Computed values

trigonal BiGeTe₃ in P3̄1m, #162, Te-site vacancy by r²SCAN+rVV10 with HSE06 band edges (remark: further charges may be stable) -> ε(0/−2) − Ev 0.61 eV, Ec − ε(0/−2) 0.14 eV
h-boron nitride in P6₃/mmc, #194, defect pair of interstitial H and a N-site vacancy by HSE06 hybrid DFT -> ε(+2/0) − Ev 1.35 eV, Ec − ε(+2/0) 4.20 eV, ε(0/−1) − Ev 4.92 eV, Ec − ε(0/−1) 0.63 eV
orthorhombic Be₂PN₃ in Cmc2₁, #36, Li on the Be site by HSE06 hybrid DFT (remark: further charges may be stable) -> ε(0/−1) − Ev 0.95 eV, Ec − ε(0/−1) 5.38 eV
Cu3PSe3S in Cm, Cu vacancy, site 2a at 0 0 0 by r²SCAN with HSE06 band edges -> ε(0/−1) − Ev 0.04 eV, Ec − ε(0/−1) 1.09 eV
cubic yttrium sesquioxide in Ia3̄, #206, defect pair of Si on the Y site and Hf on the Y site by HSE06 hybrid DFT -> ε(−1/−2) − Ev 5.48 eV, Ec − ε(−1/−2) 0.18 eV
rhombohedral C3S, O-site vacancy, 3a position with (x, y, z) = (0, 0, 0.94) by r²SCAN with HSE06 band edges (remark: further charges may be stable; The perfect crystal gains by a distortion that a defect or a carrier set off in another calculation, so it is probably unstable at 0 K, and these numbers are for the undistorted form) -> ε(+2/+1) − Ev 3.55 eV, Ec − ε(+2/+1) 1.74 eV, ε(+1/0) − Ev 4.35 eV, Ec − ε(+1/0) 0.94 eV
m-hafnium(IV) oxide, defect pair of S on the O site and In on the Hf site by PBE0 (remark: In_Hf–S_O(+7) may not be converged; In_Hf–S_O(+5) can rearrange into a lower defect; In_Hf–S_O(+5) may not be converged; a level of In_Hf–S_O may be missing) -> ε(+7/+5) − Ev 0.78 eV
zircon-type ScVO4 in I41/amd, Mo on V's site by HSE06 hybrid DFT (remark: further charges may be stable) -> ε(+1/0) − Ev 3.90 eV, Ec − ε(+1/0) 0.34 eV
rhombohedral Sb₂TeSe₂ in R3m, #160, F on the Te site by DD-RSH-CAM (remark: further charges may be stable) -> ε(+1/−1) − Ev 0.60 eV, Ec − ε(+1/−1) 0.02 eV
titanite-type CaGe₂O₅ in C2/c, #15, native Ca interstitial by HSE06 hybrid DFT (remark: further charges may be stable) -> ε(+2/0) − Ev 3.84 eV, Ec − ε(+2/0) 0.79 eV
chalcostibite copper antimony disulphide, S-on-Sb antisite by HSE06 hybrid DFT -> ε(+1/0) − Ev 0.17 eV, Ec − ε(+1/0) 1.44 eV, ε(0/−1) − Ev 0.44 eV, Ec − ε(0/−1) 1.18 eV
rhombohedral MgHgO₂ in R3̄m, #166, Mg-on-Hg antisite by r²SCAN with HSE06 band edges -> ε(+1/0) − Ev 0.10 eV, Ec − ε(+1/0) 3.11 eV
orthorhombic CdSiAsP in I2₁2₁2₁, #24, Li on the Cd site by DD-RSH-CAM (remark: further charges may be stable) -> ε(+1/−1) − Ev 0.07 eV, Ec − ε(+1/−1) 1.78 eV
rutile GeO2 in P42/mnm, Ga on Ge's site next to N on O's site by r2SCAN meta-GGA (remark: Ga_Ge–N_O(+4) may not be converged; Ga_Ge–N_O(+3) has rearranged away from the named sites) -> ε(+4/+3) − Ev -0.13 eV
YBS3O12 in C2/c, interstitial O by r²SCAN with HSE06 band edges -> ε(+2/+1) − Ev 0.20 eV, Ec − ε(+2/+1) 7.37 eV, ε(+1/0) − Ev 1.58 eV, Ec − ε(+1/0) 5.98 eV, ε(0/−1) − Ev 3.48 eV, Ec − ε(0/−1) 4.09 eV
rock salt calcium monoselenide, Se-site vacancy by DD-RSH-CAM (remark: further charges may be stable) -> ε(+2/+1) − Ev 1.70 eV, Ec − ε(+2/+1) 1.90 eV, ε(+1/0) − Ev 2.73 eV, Ec − ε(+1/0) 0.87 eV
AgZn2AlSe4 in I-42m, Se vacancy by r²SCAN with HSE06 band edges -> ε(+2/0) − Ev 0.82 eV, Ec − ε(+2/0) 1.39 eV
Bi6MgO8(SO4)2 in C2, interstitial Mg by r²SCAN with HSE06 band edges (remark: further charges may be stable) -> ε(+2/0) − Ev 2.96 eV, Ec − ε(+2/0) 1.35 eV
Ga2Si2O7 in P21/c, V on Ga's site by HSE06 hybrid DFT -> ε(+2/+1) − Ev 0.32 eV, Ec − ε(+2/+1) 5.51 eV, ε(+1/0) − Ev 2.52 eV, Ec − ε(+1/0) 3.30 eV, ε(0/−1) − Ev 5.11 eV, Ec − ε(0/−1) 0.71 eV
tetragonal Y₂Hf₂O₅Se₂ in I4/mmm, #139, O-site vacancy, Wyckoff position 8g (0, 0.5, 0.1) by HSE06 hybrid DFT (remark: further charges may be stable) -> ε(+2/+1) − Ev 0.90 eV, Ec − ε(+2/+1) 2.20 eV, ε(+1/0) − Ev 1.40 eV, Ec − ε(+1/0) 1.70 eV
grossite monocalcium dialuminate, interstitial H by DD-RSH-CAM -> ε(+1/−1) − Ev 5.83 eV, Ec − ε(+1/−1) 2.45 eV
2H-WSe2 in P63/mmc, P on W's site by DD-RSH-CAM -> ε(0/−1) − Ev 0.55 eV, Ec − ε(0/−1) 0.97 eV
orthorhombic Si₂(CN₂)N₂ in Aea2, #41, Ta on the C site by DD-RSH-CAM (remark: further charges may be stable) -> ε(+1/0) − Ev 4.23 eV, Ec − ε(+1/0) 3.23 eV, ε(0/−1) − Ev 4.28 eV, Ec − ε(0/−1) 3.18 eV, ε(−1/−3) − Ev 5.32 eV, Ec − ε(−1/−3) 2.14 eV
tetragonal Sr₄SbAsO in I4mm, #107, C on the As site by HSE06 hybrid DFT -> ε(+2/+1) − Ev 0.03 eV, Ec − ε(+2/+1) 1.71 eV, ε(+1/0) − Ev 0.56 eV, Ec − ε(+1/0) 1.18 eV, ε(0/−1) − Ev 1.00 eV, Ec − ε(0/−1) 0.74 eV